Computed values

ωB97M-V//ωB97X-D3(BJ) gives the OH⁻ + SiF$_{2}$ fragmentation channel in DEA to gaseous SiF$_{2}$(OH) (remark: not checked against measurements) a thermochemical threshold energy at 0 K of 1.49 eV.

LDA on r2SCAN+rVV10 geometries gives a free-standing (11-20) film of 6 cation layers cut from α (corundum, R-3c) Al2O3 (indexed on a 4.8 × 4.8 × 13.0 Å cell, with 1 H2O taken up on each face per 36 Å² cell) (remark: the same calculation in r2SCAN+rVV10 missed its lab check) a surface energy (mean of both faces, relative to the crystal and free H2O at 0 K) of 1.2 J/m2 and an energy change from the bare film (per H2O taken up, negative if favorable) of -2.669 eV.

PBEsol on HSE06 geometries predicts that interstitial Cd in diamond cubic Si (Fd-3m) (charge +1, spin 1/2, about Td symmetry, nucleus: Si with 4 Si at 2.34 to 2.35 Å, 4.88 Å from the atom with the most spin, mean of 4 alike) (remark: this charge is never the stable one; probably depends on the cell's size; the isotropic part lacks core polarization) has an isotropic ²⁹Si hyperfine coupling a of -59.3 MHz and an axial ²⁹Si hyperfine coupling b (A∥ = a + 2b) of -3.64 MHz.

PBE0-D3(BJ) predicts that gaseous SeH(NH2) has a dipole moment of 1.78 D, a HOMO energy of -6.77 eV, a calculated HOMO-LUMO gap of 6.01 eV, a zero-point energy of 89.1 kJ/mol, a standard entropy at 298 K of 260 J/(mol K) and a harmonic wavenumber of the strongest infrared band of 588 cm-1.

HSE06 (partly with r2SCAN force constants) + T-matrix and Boltzmann transport predicts that a lead-on-gallium substitution (PbGa) in GaN (charge +1, no free-carrier scattering, 1e20 defects/cm³) (remark: the same calculation in r2SCAN missed its lab check on dopants that give free carriers; the defect's scattering is probably a little low; from a small supercell, whose images affect the defect strongly) has a mean phonon-defect scattering rate (1 THz) of 0.24 ns⁻¹, a mean phonon-defect scattering rate (1.5 THz) of 1.8 ns⁻¹, a mean phonon-defect scattering rate (2 THz) of 11 ns⁻¹, a mean phonon-defect scattering rate (3 THz) of 250 ns⁻¹, a mean phonon-defect scattering rate (4 THz) of 56 ns⁻¹ and a mean phonon-defect scattering rate (6 THz) of 42 ns⁻¹.

RPBE + defect scattering theory gives off-center C on Mo's site in Mo5Si3 (I4/mcm) (the 16k Mo site) (remark: not checked against measurements) a residual resistivity in the dilute limit (averaged over directions) of 48.1 μΩ cm per at.%.

PBE0-D3(BJ) on r2SCAN+rVV10 geometries gives the reaction Si-H + H2O → Si-OH + H2 of one molecule with one Si-H bond in amorphous H$_{12}$Si$_{108}$ (a-Si:H, 10 at.% H) (at one 1.5 Å bond picked as typical, with the attacked Si bonded to 2 H and 2 Si, and the leaving H to 1 Si) (remark: barely checked against measurements; a learned potential made the glass; probably about 0.2 eV too low, to judge by coupled cluster on molecules) an activation barrier (from the molecule's lowest state beside the bond) of 1.39 eV.

r2SCAN on r2SCAN+rVV10 geometries gives a C atom (in C10H9Ru; bonded to 2 C and Ru, and to Ru of the surface) of reacted RuCp2 (split into C10H9Ru (on Al and Ru) and H (on Ru)) on bare RuAl(110) (coverage 1.00 per nm²) (remark: other products may be lower) a Bader charge of C (ground state) of -0.29 e, a Bader charge of C (with the core hole, counting its charge) of -1.11 e and an adsorbate's gain of Bader electrons with the core hole (which overstates the charge transfer) of 0.90.

HSE06 on r2SCAN geometries predicts that an O atom (neighbours Ga at 1.86 Å (which has 3 O), Ga at 1.88 Å (4 O), In at 2.13 Å (5 O), In at 2.49 Å (5 O); 3.24 Å from the defect) at an O vacancy holding one H (charge 0; as H on metal; the missing O was bonded to 1 In and 3 Zn; nearest metals Zn at 1.9 Å, Zn at 2.2 Å, In at 2.2 Å, Zn at 2.4 Å and Zn at 3.2 Å) in amorphous In-Ga-Zn oxide (In:Ga:Zn = 2:1:3) (remark: not checked against measurements; a learned potential made the glass; it may ionize in a larger cell; this form is never the stable one in HSE06) has an isotropic ¹⁷O hyperfine coupling of -80.6 MHz, a principal ¹⁷O hyperfine value (smallest in size) of -71.9 MHz, a principal ¹⁷O hyperfine value (middle in size) of -72.3 MHz and a principal ¹⁷O hyperfine value (largest in size) of -97.8 MHz.

rev-vdW-DF2 gives Al(CH$_{3}$)/Co(0001) (remark: this method missed its lab check) a formation energy (against Al(s), CH4(g) and H2(g)) of -0.65 eV.

r²SCAN gives an O atom (bonded to 1 Ga and 2 Zn; 3.30 Å from the defect) at an O vacancy (charge +2; the missing O was bonded to 1 In and 2 Ga; nearest metals In at 2.1 Å, Ga at 2.6 Å, Ga at 2.7 Å, Ga at 2.8 Å and Zn at 3.0 Å) in InGaZnO$_{4}$ in the amorphous phase (remark: not checked against measurements; a learned potential made the glass; includes a lasting rearrangement of the glass; without the cell's charged background, about 0.2 eV higher per unit of positive charge; with the core hole its sign may differ) an initial-state O 1s binding-energy shift (relative to its element's mean in the defect-free film) of -0.02 eV and an initial-state O 1s binding-energy shift (relative to the same atom without the defect) of -0.26 eV.

ωB97M-V//ωB97X-D3(BJ) gives the gas-phase dissociation HfCl(NH2)2⁻ → Hf(NH2)2 + Cl⁻ (remark: not checked against measurements; the spin-orbit correction may lower a closed shell slightly too much) a dissociation energy at 0 K of 2.12 eV.

rev-vdW-DF2//r2SCAN+rVV10 gives GaMe3 adsorbed on hydroxylated monoclinic HfO2(-111), with 2.3 terminal OH, 2.3 bridging OH and 2.3 H2O per nm² (coverage 0.76 per nm², intact) (remark: not checked against measurements; a bond of the surface opens) an adsorption energy (negative if bound) of -0.78 eV.

B2GP-PLYP-D3(BJ)//ωB97X-D3(BJ) predicts that the gas-phase dissociative electron attachment e⁻ + MgEt(OH) → MgEt + OH⁻ (remark: not checked against measurements) has a thermochemical threshold energy at 0 K of 2.95 eV.

r²SCAN gives monoclinic β-Ga$_{2}$O$_{3}$ (C2/m) with 8.33% of the Ga atoms replaced by Sc (3.2×10²¹ cm⁻³) (periodic array of neutral dopants, site beside 6 O, at the undoped r2SCAN lattice, no spin-orbit coupling) (remark: not checked against measurements) a shift of the valence band edge on doping (aligned at the host's cores) of -0.042 eV, a spectral weight kept by the valence band edge of 97 %, a share of the valence band edge on Sc of 0.3 %, a shift of the conduction band edge on doping (aligned at the host's cores) of 0.273 eV, a spectral weight kept by the conduction band edge of 93 % and a share of the conduction band edge on Sc of 1.5 %.

TASK predicts that interstitial O near the interface of amorphous HfO2 on amorphous InGaZn4O7 (2.8 Å into the amorphous InGaZn4O7 from interface 1, bonded to 1 In + 1 O + 1 Zn at charge +1, bonded to 1 Ga + 3 Zn at charge -2) (remark: one site in one model; shallow levels aren't counted; the defect moves or rebonds away from this site; its depth differs with its charge) has a stable charge with the Fermi level at the VBM of amorphous InGaZn4O7 of 1 e and a stable charge with the Fermi level at the CBM of amorphous InGaZn4O7 of -2 e.

HSE06 predicts that the carbon-germanium pair (CO–GeSi) in alpha-quartz SiO$_{2}$ (charge 0, spin 1, about C1 symmetry, nucleus: C with 1 Si at 1.79 Å and 1 Ge at 1.85 Å, part of the defect and with the most spin) has an isotropic ¹³C hyperfine coupling a of 135 MHz, an axial ¹³C hyperfine coupling b (A∥ = a + 2b) of -37.1 MHz, a net spin on the atom (in its Voronoi cell) of 1.725 electrons, a net s spin on the atom (in its PAW sphere) of 0.067 electrons and a net p spin on the atom (in its PAW sphere) of 0.816 electrons.

rev-vdW-DF2 on r2SCAN+rVV10 geometries predicts that single Na atom on free-standing monolayer 1H-MoS$_{2}$ with a single Mo vacancy (remark: not checked against measurements; leaving the opening costs more) has a barrier to pass through the sheet from where it lands of 1.02 eV.

PBEsol gives wurtzite GaN with Zn on 16.7% of the cation sites and Hf on 16.7% of the cation sites ((0001) film at 0% biaxial strain, one quasi-random Ga32Zn8Hf8N48 cell, single domain) (remark: the same calculation in r2SCAN+rVV10 missed its lab check) a piezoelectric constant d33,f of a clamped film (along its normal) of 6.08 pm/V.

binary-encounter-Bethe (BEB) theory on Hartree-Fock orbitals with an ωB97M-V threshold predicts that gaseous GeMe3(NHMe) (name: trimethyl(methylamino)germane) (remark: not checked against measurements) has a total electron-impact ionization cross section at 10 eV of 0.292 Å², a total electron-impact ionization cross section at 12 eV of 0.786 Å², a total electron-impact ionization cross section at 15 eV of 2.15 Å², a total electron-impact ionization cross section at 20 eV of 6.14 Å², a total electron-impact ionization cross section at 30 eV of 11.9 Å² and a total electron-impact ionization cross section at 50 eV of 16.6 Å².

rev-vdW-DF2 on r2SCAN+rVV10 geometries gives one zinc atom on free-standing graphene with a double vacancy whose 4 edge atoms are replaced by oxygen (remark: the same calculation in r2SCAN+rVV10 missed its lab check) a binding energy (at its deepest site, against the free atom, positive if bound) of 0.13 eV, an energy relative to the free atom (at the transition state for passing through) of 3.08 eV, an energy relative to an adatom on the pristine sheet (at its deepest site) of 0.00 eV and an energy relative to an adatom on the pristine sheet (at the transition state for passing through) of 3.20 eV.

r²SCAN predicts that an O vacancy with added F near the interface of amorphous SiO2 on amorphous InGaZnO4 (model 2) (0.4 Å into the amorphous SiO2 from interface 1) (remark: one site in one model; one charge is only metastable; includes a wider rearrangement of the stack; the same calculation in HSE06 missed its lab check) has a transition level above valence band of amorphous InGaZnO4 (+1/0) of 3.73 eV and a transition level above valence band of amorphous InGaZnO4 (+1/-1) of 2.72 eV.

RPBE ΔSCF on r2SCAN+rVV10 geometries gives a surface Ru atom (bonded to O and 9 Ru, and to 2 C of the adsorbate; 0.9 Å below the adsorbate-free surface's top heavy atom) beside reacted RuCpEt(CO)2 (split into C7H5O2Ru (on Ru) and C2H5 (on Ru)) on Ru(0001) with one hcp-bound O atom per four top-layer Ru atoms (2×2 periodicity) (coverage 0.99 per nm²) (remark: its lab check passed, but had no case like this; other products may be lower) a core-level Ru 3d5/2 binding energy (from the Fermi level, calibrated to one measured line) of 280.28 eV and a core-level Ru 3d5/2 binding-energy shift (relative to the substrate's own line) of 0.28 eV.

PBEsol (partly with r2SCAN force constants) + T-matrix gives N on P's site in zinc-blende InP (F-43m) (neutral) (remark: not checked against measurements) a resonant phonon-scattering frequency of 2.8 THz.